1. CsSbTe2 (R3m): GGA-PBEsol average volume per atom 38 Å3/atom
2. Se4SnTe2W2 (P3m1): rVV10 average volume per atom 25 Å3/atom
3. NaAs3O4I2 (Amm2): r²SCAN average volume per atom 18 Å3/atom
4. As2Li3Sc (P-3m1): GGA-PBEsol average volume per atom 16 Å3/atom